First-principles data

Task: estimate the GGA-PBE result for the (11-20) facet of RuNi (No. 166) (6.6 Å film).
Answer: electronic DOS in a window of about ±0.2 eV centered on the Fermi energy 1.806 states/eV per atom

Task: estimate the GGA-PBEsol result for the (110) facet of Pt2LaSi2 (No. 129) (6.4 Å film).
Answer: electronic DOS in a window of about ±0.2 eV centered on the Fermi energy 0.670 states/eV per atom

Q: What does GGA-PBEsol give for FeCo (No. 221) (remark: doubtful)?
A: The electronic DOS in a window of about ±0.2 eV centered on the Fermi energy is 0.753 states/eV per atom and the average Fermi velocity is 3.319 10⁵ m/s.

Q: What does vdW-DF-C09 give for TaCrO4 (No. 65)?
A: The electronic DOS in a window of about ±0.2 eV centered on the Fermi energy is 0.127 states/eV per atom, the spin polarization near EF is 97.37 % and the maximum spin magnetic moment on a single atom is 2.659 μB.

Task: estimate the rev-vdW-DF2 result for an isolated sheet of FeS (No. 129) (2 layers) (remark: doubtful).
Answer: electronic DOS in a window of about ±0.2 eV centered on the Fermi energy 0.521 states/eV per atom

Q: What does LDA give for the (100) surface of MoGeSi (Pmn21) (8.4 Å film)?
A: The electronic DOS in a window of about ±0.2 eV centered on the Fermi energy is 0.345 states/eV per atom.

Q: What does LDA give for the (010) surface of Ni2GeSi (Pmc21) (17.2 Å film)?
A: The electronic DOS in a window of about ±0.2 eV centered on the Fermi energy is 0.438 states/eV per atom.

Q: What does GGA-PBE give for GeSb2Te4 (No. 166) (remark: doubtful)?
A: The electronic DOS in a window of about ±0.2 eV centered on the Fermi energy is 0.322 states/eV per atom.

Q: What does GGA-PBEsol give for a (0001)-oriented slab of Al (about 12 Å thick) (remark: doubtful)?
A: The electronic DOS in a window of about ±0.2 eV centered on the Fermi energy is 0.437 states/eV per atom.

Q: What does r2SCAN+rVV10 give for the (100) surface of Ni2Cu3 (C2/m) (7.2 Å film)?
A: The electronic DOS in a window of about ±0.2 eV centered on the Fermi energy is 1.174 states/eV per atom.

Task: estimate the GGA-PBE result for NbSiC2 (No. 160).
Answer: electronic DOS in a window of about ±0.2 eV centered on the Fermi energy 0.463 states/eV per atom and average Fermi velocity 3.378 10⁵ m/s

Task: estimate the GGA-PBE result for the (100) facet of Si2CGe (No. 115) (5.2 Å film).
Answer: electronic DOS in a window of about ±0.2 eV centered on the Fermi energy 0.348 states/eV per atom

Task: estimate the r²SCAN result for the (10-10) facet of Re2Y (No. 194) (4.7 Å film).
Answer: electronic DOS in a window of about ±0.2 eV centered on the Fermi energy 0.839 states/eV per atom

Q: What does LDA give for the (0001) facet of 4H hexagonal Ag (12.1 Å film)?
A: The electronic DOS in a window of about ±0.2 eV centered on the Fermi energy is 0.289 states/eV per atom.

Task: estimate the WC result for a (11-20)-oriented slab of AlB2 (about 8 Å thick).
Answer: electronic DOS in a window of about ±0.2 eV centered on the Fermi energy 0.176 states/eV per atom

Task: estimate the GGA-PBE result for the (11-20) surface of BiRuO3 (R3c) (11.6 Å film).
Answer: electronic DOS in a window of about ±0.2 eV centered on the Fermi energy 0.654 states/eV per atom